DFT results

r2SCAN+rVV10 run on P2/c MgWO4 (010) grown on Fd-3m Ge (111), fit 2 finished: work of separation = 0.539 J/m², shortest distance across = 2.07 Å, interface dipole = -0.760 eV
r2SCAN+rVV10 run on Fm-3m TiC(100) on F-43m LuNiSb(100) (remark: this method failed a lab check: work of separation) finished: work of separation = 1.87 J/m²
r2SCAN+rVV10 run on Pnma PdGe(101) on Pm-3m MgAu(110) finished: work of separation = 2.08 J/m², shortest distance across = 2.62 Å, contact potential = 0.532 eV
r2SCAN+rVV10 run on C2/c VS4 (11-1) grown on R-3m Cs2O (0001) finished: work of separation = 0.309 J/m², shortest distance across = 3.36 Å, interface dipole = 2.22 eV
r2SCAN+rVV10 run on Fm-3m Ag (110) grown on Fm-3m Li2Se (110), fit 4 (remark: this method failed a lab check: work of separation) finished: work of separation = 0.949 J/m²
r2SCAN+rVV10 run on Fm-3m SrF2 (111) grown on P6_3/mmc Li3P (0001) finished: work of separation = 1.07 J/m², shortest distance across = 1.78 Å, interface dipole = 0.445 eV
r2SCAN+rVV10 run on Fm-3m Au (111) grown on P3_121 BeF2 (10-10) (remark: this method failed a lab check: work of separation) finished: work of separation = 0.328 J/m²
r2SCAN+rVV10 run on P4_2/nmc ZrO2 (001) grown on P4/nmm NaMgAs (001) finished: work of separation = 0.357 J/m², shortest distance across = 2.32 Å, interface dipole = 0.643 eV